Co2AuGe4 (R-3m) was studied in r²SCAN, where its interband ε2 (3 eV) equals 14 and its interband ε2 (5 eV) equals 11.

Within r²SCAN, Lu5Ge3O (P6_3/mcm) is found to have an interband ε2 (0.5 eV) of 37, an interband ε2 (0.75 eV) of 18, an interband ε2 (1 eV) of 19, an interband ε2 (1.25 eV) of 19, an interband ε2 (1.5 eV) of 18 and an interband ε2 (2 eV) of 13.

Within r²SCAN, Y3MgRhIr2Sn2 (Amm2) is found to have an interband ε2 (0.5 eV) of 77, an interband ε2 (0.75 eV) of 54, an interband ε2 (1 eV) of 33, an interband ε2 (1.25 eV) of 24, an interband ε2 (1.5 eV) of 23 and an interband ε2 (2 eV) of 15.

Pd2PtBi6 (P-31m) was studied in r2SCAN+rVV10, where its interband ε2 (3 eV) equals 9.9 and its interband ε2 (5 eV) equals 5.1.

La3ZnAl2 (P-3m1) was studied in r²SCAN, where its interband ε2 (0.5 eV) equals 36, its interband ε2 (0.75 eV) equals 19, its interband ε2 (1 eV) equals 36, its interband ε2 (1.25 eV) equals 39, its interband ε2 (1.5 eV) equals 37 and its interband ε2 (2 eV) equals 24.

Within r2SCAN+rVV10, Ba2Ag4Bi3Sb (P-4m2) is found to have an interband ε2 (3 eV) of 14 and an interband ε2 (5 eV) of 6.8.

Within r²SCAN, CuNiSe2 (P-1) is found to have an interband ε2 (3 eV) of 5.7 and an interband ε2 (5 eV) of 7.6.

Within r²SCAN, La2IrSi3 (P6/mmm) is found to have an interband ε2 (0.5 eV) of 43, an interband ε2 (0.75 eV) of 30, an interband ε2 (1 eV) of 20, an interband ε2 (1.25 eV) of 18, an interband ε2 (1.5 eV) of 15 and an interband ε2 (2 eV) of 22.

Within r²SCAN, VMnCoIr (Pmmm) is found to have an interband ε2 (0.5 eV) of 57, an interband ε2 (0.75 eV) of 49, an interband ε2 (1 eV) of 39, an interband ε2 (1.25 eV) of 28, an interband ε2 (1.5 eV) of 25 and an interband ε2 (2 eV) of 29.

Within r²SCAN, Sc2Nb2C3 (C2/m) is found to have an interband ε2 (0.5 eV) of 42, an interband ε2 (0.75 eV) of 29, an interband ε2 (1 eV) of 21, an interband ε2 (1.25 eV) of 15, an interband ε2 (1.5 eV) of 15 and an interband ε2 (2 eV) of 11.

Ca8IrIn2 (C2/m) was studied in r²SCAN, where its interband ε2 (0.5 eV) equals 37, its interband ε2 (0.75 eV) equals 30, its interband ε2 (1 eV) equals 26, its interband ε2 (1.25 eV) equals 21, its interband ε2 (1.5 eV) equals 21 and its interband ε2 (2 eV) equals 14.

Within r²SCAN, YNi2P2 (P4/nmm) is found to have an interband ε2 (3 eV) of 12 and an interband ε2 (5 eV) of 9.0.

Rh2PtZn4 (I4/mmm) was studied in r²SCAN, where its interband ε2 (0.5 eV) equals 39, its interband ε2 (0.75 eV) equals 17, its interband ε2 (1 eV) equals 26, its interband ε2 (1.25 eV) equals 29, its interband ε2 (1.5 eV) equals 27 and its interband ε2 (2 eV) equals 29.

Ir2GaAl (P4/mmm) was studied in r²SCAN, where its interband ε2 (3 eV) equals 14 and its interband ε2 (5 eV) equals 7.6.

BaAuGe (P-6m2) was studied in r²SCAN, where its interband ε2 (0.5 eV) equals 7.8, its interband ε2 (0.75 eV) equals 6.3, its interband ε2 (1 eV) equals 6.0, its interband ε2 (1.25 eV) equals 27, its interband ε2 (1.5 eV) equals 23 and its interband ε2 (2 eV) equals 13.

Sc3RuC4 (C2/m) was studied in r²SCAN, where its interband ε2 (3 eV) equals 14 and its interband ε2 (5 eV) equals 7.9.